DFT results

crystal	symmetry	case	method	remark	magnetic moment per atom [Bohr magnetons per atom]
EuHg3	-	slab cut parallel to the (0001) plane, about 8 Å thick, with La for the outermost Eu	PBEsol	-	0.60
Mn4GeS8	-	slab cut parallel to the (001) plane, about 14 Å thick (on the ordered crystal's own axes), with O for the outermost S	PBEsol	-	0.76
(1 1 1) NpH2 surface	Fm-3m	11.8 Å film	r2SCAN	not the ground state	1.31
YRuO3	Pnma	(100) surface, 8.7 Å film	HSE06	-	0.20
(1 0 0) TbAg2Si2 surface	I4/mmm	4.1 Å film	mBEEF	-	1.17
H2MnOCl2	Pnma	-	PBEsol	-	0.83
Pd2NiAu	R-3m	-	HISS	doubtful: the cells may be in different spin or electronic states, so their differences needn't come from the stated change	0.45
(11-20) TlCrOsO6 surface	P312	5.1 Å film	r2SCAN	-	0.11
Fe2Ti3O8	C2/m	-	r2SCAN	-	0.62
Np2Rh2In	P4/mbm	-	LDA	-	1.33
MnFe2Co2	P-1	-	BEEF-vdW	-	2.15
(1 1 0) Rh2NiGe surface	Fm-3m	4.2 Å film	PBEsol	-	0.38
Ta2NbCoWMo4	Cm	-	PBEsol	-	0.17
Ce2SeF4	R-3m	-	PBEsol	-	0.29
Zr3RuFe2	P4/mmm	-	HISS	doubtful: the cells may be in different spin or electronic states, so their differences needn't come from the stated change	0.13
(0 0 1) NaVF4 surface	P21/c	11.0 Å film	r2SCAN	-	0.33
PrPd2Si2	I4/mmm	-	HSE06	not the ground state	0.41
Co3Ni8	C2/m	(100) surface, 11.3 Å film	HSEsol	-	1.13
Ta2MnOs	P4/mmm	-	WC	-	0.06
(1 1 0) Co3CuAl2 surface	P4mm	7.9 Å film	r2SCAN+rVV10	-	0.80
Cs2KMoBr3Cl3	Fmm2	-	optPBE-vdW	-	0.30
(0 1 0) HfNb2TiO8 surface	Cmm2	10.1 Å film	PBEsol	doubtful: the cells may differ in a second way, such as a distortion that only some of them made, so their differences needn't come from the stated change	0.10
LaCo2SiP	I4mm	(100) surface, 3.9 Å film	PBEsol	-	0.00
Co2VSiGe	Cmcm	-	r2SCAN+rVV10	-	0.57